Simulation summary

When In$_7$P$_2$As$_4$Sb [R3m] is calculated with PET-OMAD-S (machine-learned potential), the minimum optical phonon frequency ω$_{min}$ at the Γ point (imaginary modes negative) is 23.44 1/cm, the lattice thermal conductivity (κ$_{xx}$ + κ$_{yy}$ + κ$_{zz}$)/3 at 300 K is 8.152 W/m-K, the lattice contribution to the thermal conductivity normal to the c axis at 300 K is 8.854 W/m-K, the lattice thermal conductivity parallel to c (300 K) is 6.750 W/m-K and the lattice thermal conductivity (κ$_{xx}$ + κ$_{yy}$ + κ$_{zz}$)/3 at 300 K with one isotope per element is 8.167 W/m-K.
We ran DFT-r2SCAN on ZnSiN2 [I-42d] (+2% biaxial strain in the (110) plane, other dimensions held) and found that its minimum optical phonon frequency ω$_{min}$ at the Γ point (imaginary modes negative) is 175.3 1/cm, its mean electronic dielectric constant ε$_∞$ is 4.933 and its long-wavelength refractive index n$_∞$ averaged over polarisation directions is 2.221. When ZnSiN2 (Pna21) is measured, the refractive index is 2.18 (film, at 676.4 nm, in the basal plane, TM guided mode, assumed to be n_y).
We ran PET-MAD-S 1.6 (machine-learned potential) on Li2LaLuTe4 [P2/m] and found that its minimum optical phonon frequency ω$_{min}$ at the Γ point (imaginary modes negative) is 43.23 1/cm.
We ran MACE-MPA-0 (machine-learned potential) on ScTiNi$_4$ [F$\bar{4}$3m] and found that its minimum optical phonon frequency ω$_{min}$ at the Γ point (imaginary modes negative) is 86.31 1/cm.
We ran DFT-PBEsol on rock-salt SrO [Fm-3m] (+1.6% biaxial strain in the (001) plane, other dimensions held) and found that its minimum optical phonon frequency ω$_{min}$ at the Γ point (imaginary modes negative) is 173.1 1/cm, its mean electronic dielectric constant ε$_∞$ is 3.873, its long-wavelength refractive index n$_∞$ averaged over polarisation directions is 1.968 and its n$_e$ − n$_o$ is 0.003. When unstrained SrO (Fm-3m) is measured, the electronic permittivity is 3.31 (square of refractive index, labelled sodium D line). When unstrained SrO (rock-salt, Fm-3m) is measured, the refractive index is 1.87 (at 589 nm).
We ran DFT-PBEsol on Ba$_3$Sc$_2$S$_6$ [I4/mmm] (at the lattice parameters of Ba$_3$Lu$_2$S$_6$) and found that its minimum optical phonon frequency ω$_{min}$ at the Γ point (imaginary modes negative) is 36.13 1/cm.
When Sr$_2$Lu$_2$Cu$_2$Se$_3$S$_3$ [Cm] (+3% uniaxial strain parallel to [010]) is calculated with DFT-r2SCAN, the minimum optical phonon frequency ω$_{min}$ at the Γ point (imaginary modes negative) is 52.11 1/cm, the mean electronic dielectric constant ε$_∞$ is 6.364 and the long-wavelength refractive index n$_∞$ averaged over polarisation directions is 2.523.
When Ba$_2$LaTaO$_6$ [R$\bar{3}$] is calculated with DFT-r2SCAN, the minimum optical phonon frequency ω$_{min}$ at the Γ point (imaginary modes negative) is 29.82 1/cm, the mean electronic dielectric constant ε$_∞$ is 4.311, the long-wavelength refractive index n$_∞$ averaged over polarisation directions is 2.076 and the n$_e$ − n$_o$ is -0.026.
When ordered Ba$_{0.2}$Ca$_{0.8}$Te [C2/m] (under biaxial strain of -3% in the (001) plane) is calculated with DFT-PBEsol, the minimum optical phonon frequency ω$_{min}$ at the Γ point (imaginary modes negative) is 56.20 1/cm, the mean electronic dielectric constant ε$_∞$ is 7.048 and the long-wavelength refractive index n$_∞$ averaged over polarisation directions is 2.655.
We ran PET-OMat-S (machine-learned potential) on CaMg$_2$Ag$_2$ [I4/mmm] (under biaxial strain of -1% in the (100) plane) and found that its minimum optical phonon frequency ω$_{min}$ at the Γ point (imaginary modes negative) is 74.30 1/cm.
When quaternary Heusler MnCoNiSn (under biaxial strain of -1% in the (001) plane) is calculated with DFT-HSE06, the minimum optical phonon frequency ω$_{min}$ at the Γ point (imaginary modes negative) is 185.6 1/cm.
We ran HSE06+D3(BJ) on BiAsTe [C2/m] (under 1 GPa) and found that its minimum optical phonon frequency ω$_{min}$ at the Γ point (imaginary modes negative) is -58.58 1/cm.
When ordered Ga$_{0.5}$Al$_{0.5}$N [I$\bar{4}$2d] (under biaxial strain of -0.75% in the (001) plane) is calculated with DFT-r2SCAN, the minimum optical phonon frequency ω$_{min}$ at the Γ point (imaginary modes negative) is 217.6 1/cm, the lattice thermal conductivity (κ$_{xx}$ + κ$_{yy}$ + κ$_{zz}$)/3 at 300 K is 102.8 W/m-K, the lattice contribution to the thermal conductivity normal to the c axis at 300 K is 100.3 W/m-K, the lattice thermal conductivity parallel to c (300 K) is 107.9 W/m-K and the lattice thermal conductivity (κ$_{xx}$ + κ$_{yy}$ + κ$_{zz}$)/3 at 300 K with one isotope per element is 108.6 W/m-K.
We ran DFT-HSE06 on Hf$_2$W$_3$ [R$\bar{3}$m] (at the lattice parameters of Ti$_2$W$_3$) and found that its minimum optical phonon frequency ω$_{min}$ at the Γ point (imaginary modes negative) is 135.2 1/cm.
We ran PET-OMat-S (machine-learned potential) on Sr$_2$Ag [Pnnm] (under 4 GPa) and found that its minimum optical phonon frequency ω$_{min}$ at the Γ point (imaginary modes negative) is 29.00 1/cm.
We ran DFT-HSE06 on SrPd$_2$In [P6$_3$/mmc] (+1% uniaxial strain parallel to [11$\bar{2}$0]) and found that its minimum optical phonon frequency ω$_{min}$ at the Γ point (imaginary modes negative) is 35.12 1/cm.
We ran DFT-r2SCAN on Pd5Cu [P4/mmm] and found that its minimum optical phonon frequency ω$_{min}$ at the Γ point (imaginary modes negative) is 72.07 1/cm.
We ran rVV10 on Sb2Se2Te [R3m] (-2% uniaxial strain along [0001]) and found that its minimum optical phonon frequency ω$_{min}$ at the Γ point (imaginary modes negative) is 45.55 1/cm.
When MgCu$_2$SnSe$_3$Te [Cm] is calculated with DFT-PBEsol, the minimum optical phonon frequency ω$_{min}$ at the Γ point (imaginary modes negative) is 48.17 1/cm.
We ran MACE-MPA-0 (machine-learned potential) on MgHg$_4$STe$_4$ [I$\bar{4}$m2] (+1.5% biaxial (001) strain at constant perpendicular cell length) and found that its minimum optical phonon frequency ω$_{min}$ at the Γ point (imaginary modes negative) is 21.42 1/cm.
When Nb$_2$Co$_3$Cu [R$\bar{3}$m] is calculated with DFT-HSE06 (remark: doubtful: the cells may be in different spin or electronic states, so their differences needn't come from the stated change), the minimum optical phonon frequency ω$_{min}$ at the Γ point (imaginary modes negative) is -67.36 1/cm.
We ran HSE06+D3 on ordered Sr$_{0.5}$Ca$_{0.5}$I$_2$ [P2/m] and found that its minimum optical phonon frequency ω$_{min}$ at the Γ point (imaginary modes negative) is 34.73 1/cm.
We ran PET-OMat-S (machine-learned potential) on In3GaP2Sb2 [C2/m] (on the lattice of In3GaAs2Sb2) and found that its minimum optical phonon frequency ω$_{min}$ at the Γ point (imaginary modes negative) is -87.04 1/cm.
We ran DFT-PBEsol on Li$_2$SnO$_3$ [Cmmm] and found that its minimum optical phonon frequency ω$_{min}$ at the Γ point (imaginary modes negative) is 225.9 1/cm, its mean electronic dielectric constant ε$_∞$ is 3.720 and its long-wavelength refractive index n$_∞$ averaged over polarisation directions is 1.929.